First-principles data

compound  symmetry  functional  remark  electron band mass [m₀]
GaAlB2As4  Amm2, #38  LDA  doubtful  0.49
NaGeP  R3m  LDA  -  0.27
RbCsSe  P4/nmm, #129  r2SCAN  -  0.33
Ba3SrAg4Se6  Cm, #8  r2SCAN  -  0.21
NbRhPb  F-43m  PBEsol  -  0.21
ScInN2  Amm2, #38  r2SCAN  -  0.41
HfPtSi  F-43m, #216  LDA  -  1.04
BeCdSn2P4  I-4, #82  TASK  -  0.27
ZrHgSe2  R-3m, #166  r2SCAN  -  0.35
GdTeF  P4/nmm, #129  r2SCAN+SOC  doubtful: the gap is so narrow that the bands may be inverted  0.36
HgBe2S2Se  R3m, #160  PBEsol  -  0.11
CsHSe  Pm  rev-vdW-DF2  -  0.40